Crystal, Symmetry, Case, Functional, Remark, Result
a-In-Ga-Zn-O (In:Ga:Zn = 2:1:1) containing an O_i defect, -, "site where it relaxes to a peroxide ion in the 0 charge state, with one O coordinated to In at 2.12 and 2.22 Å and the other to Zn at 2.01 Å and In at 2.16 Å", HISS, "a learned potential made the glass; not checked against measurements, and a related check on crystals missed; a single hole may be bound too weakly; one site in one model", (-/0) charge transition level below the CBM 0.41 eV; (2-/-) charge transition level below the CBM 1.17 eV; (-/0) charge transition level above the VBM 2.75 eV; (2-/-) charge transition level above the VBM 1.99 eV
"gallium zinc oxide (amorphous, 1 Ga per 1 Zn)", -, "O atom (bonded to 2 Ga and 1 Zn; 3.42 Å from the defect) at an O vacancy holding one H (charge -1; as H on metal; the missing O was bonded to 1 Ga and 2 Zn; nearest metals Zn at 1.5 Å, Zn at 2.1 Å, Ga at 2.7 Å, Ga at 2.9 Å and Ga at 3.4 Å)", r2SCAN meta-GGA, "not checked against measurements; a learned potential made the glass; metals trap two of the electrons; without the cell's charged background, about 0.2 eV higher per unit of positive charge; with the core hole its sign may differ", initial-state chemical shift of the O 1s binding energy from its mean in the defect-free film 0.33 eV; initial-state chemical shift of the O 1s XPS binding energy from the same atom's defect-free value -0.10 eV
monoclinic HfO2, -, "oxygen-site vacancy adjacent to substitutional barium on the hafnium site, charge +1, spin 1/2, on the O site with 3 Hf at a mean 2.08 Å, about C1 symmetry, nucleus: O with 2 Hf at 2.07 to 2.25 Å, 1 O at 2.31 Å and 1 Ba at 2.42 Å, with the most spin", HSE06 hybrid DFT, this charge is never the stable one, p contribution to the site's PAW-sphere spin magnetisation 0.580 electrons
"amorphous multicomponent oxide with In, Ga and Zn cations in a mole ratio of 4:1:1", -, "O atom (of a hydroxyl; neighbours In at 2.20 Å (which has 6 O), In at 2.21 Å (6 O), In at 2.38 Å (5 O); H at 0.967 Å; 0.97 Å from the defect) at interstitial H (charge +1; as a hydroxyl; nearest metals In at 2.6 Å, In at 2.7 Å, In at 2.7 Å, In at 3.0 Å and In at 3.1 Å)", LAK with a full core hole on r²SCAN geometries, such values missed their lab check; a learned potential made the glass, O K-edge absorption onset shift relative to the same atom without the defect 1.54 eV; O K-edge XAS spectral centroid relative to that of the same atom in the absence of the defect 0.91 eV
bare zinc-blende ZnS(110), -, "intact adsorbed SiMe3Cl, areal coverage of 0.82 per square nanometer", r²SCAN on r²SCAN+rVV10 geometries, -, vacuum level with the adsorbate relative to that of the adsorbate-free surface -0.92 eV
"amorphous multicomponent oxide with In, Ga and Zn cations in a mole ratio of 10:1:1", -, "O atom (bonded to 4 In at 2.11 to 2.35 Å), pristine, quenched model 6", r2SCAN meta-GGA, such values missed their lab check; a learned potential made the glass, oxygen-17 quadrupolar coupling C_Q 3.32 MHz; EFG tensor asymmetry 0.33
α-cristobalite SiO2(101) with 4.9 single silanols per nm², -, "C atom (in C3H7Cl2HfO; bonded to 3 H and C; one of 2 alike) of the adsorbed product of the step O-HfCl3* + iPrOH → O-HfCl2(OiPr)* + HCl (earlier: HfCl4 binds at O-H and loses Cl as HCl), coverage 0.61 per nm²", PBEsol ΔSCF on r²SCAN+rVV10 geometries, not checked against measurements; the product may have lower forms, "core-level C 1s binding-energy shift relative to C bonded to 3 H and C in gaseous iPrOH, a mean over 2 such atoms -0.68 eV"
1T-HfS2, P-3m1, interstitial K, r²SCAN+rVV10 with HSE06 band edges, a lower state may be missing, most positive stable charge 1 e; minimum stable charge q_min 0.00 e